Simulation summary

When tetragonal PdO (space group P42/mmc) is calculated with PBEsol+DMFT at 600 K, paramagnetic, the ratio of the DMFT effective mass to the band mass is 1.18, the DMFT-calculated electronic heat capacity coefficient per f.u. is 1.3 mJ/(mol K²), the DMFT instantaneous local magnetic moment is 0.869 μB, the long-lived local magnetic moment (DMFT) is 0.06 μB and the gap in the paramagnetic DMFT spectral function is 0.0 eV. Experimentally, it has an optical gap of 0.6 eV (298 K, diffuse reflectance).